Computed values

| Crystal | Case | Theory | Remark | Reaction threshold energy from thermochemistry at 0 K [eV] |
|---|---|---|---|---|
| gas-phase ion-pair formation e⁻ + AuMe(N2) → Au(N2)⁻ + CH3⁺ + e⁻ | - | PBE0-D3(BJ)//ωB97X-D3(BJ) | not checked against measurements | 11.11 |
| gas-phase dissociative ionization e⁻ + GaMe(NMe2)2 → GaMe(NMe2)⁺ + NMe2 + 2 e⁻ | - | B2GP-PLYP-D3(BJ)//ωB97X-D3(BJ) | not checked against measurements | 9.29 |
| the gas-phase dissociative ionization e⁻ + WEtCl5 → WCl5⁺ + C2H5 + 2 e⁻ | - | B2GP-PLYP-D3(BJ)//ωB97X-D3(BJ) | not checked against measurements | 9.49 |
| dissociative electron capture by gaseous IrBr(CO) to form the IrBr⁻ anion and neutral CO | - | B2GP-PLYP-D3(BJ)//ωB97X-D3(BJ) | not checked against measurements; a ground state's spin is unsure | 0.73 |
| ionizing collision of an electron with a free PH(SiH₃) molecule producing P(SiH₃) + H⁺ + 2e | - | PBE0-D3(BJ)//ωB97X-D3(BJ) | not checked against measurements | 16.81 |
| the gas-phase dissociative ionization e⁻ + Ir(EtCp)(C2H4)2 → Ir(C2H4)2⁺ + EtCp + 2 e⁻ | - | B2GP-PLYP-D3(BJ)//ωB97X-D3(BJ) | not checked against measurements; a ground state's spin is unsure | 11.53 |
| the gas-phase dissociative ionization e⁻ + VO(OiPr) → V(OiPr) + O⁺ + 2 e⁻ | - | r2SCAN-D4//ωB97X-D3(BJ) | not checked against measurements | 20.15 |
| gas-phase dissociative ionization e⁻ + Ru(acac)2(CO)2 → Ru(acac)(CO)2⁺ + acac + 2 e⁻ | acac: acetylacetonato | B2GP-PLYP-D3(BJ)//ωB97X-D3(BJ) | not checked against measurements | 10.95 |